Calculated properties

| Formula | Space group | System | Theory | Remark | Density of states at the Fermi level [states/(eV atom)] |
|---|---|---|---|---|---|
| Al3Sc | Pm-3m | randomly placed In atoms on Al sites, 25.0 per 100 lattice sites, or 33% of the Al sites | LDA on PBEsol geometries | - | 0.38 |
| titanium | P63/mmc | unsupported (0001) film with a thickness of 1.16 nm, made, 5 atomic layers | RPBE on rescaled r²SCAN geometries | functionals differ widely on its moments | 1.06 |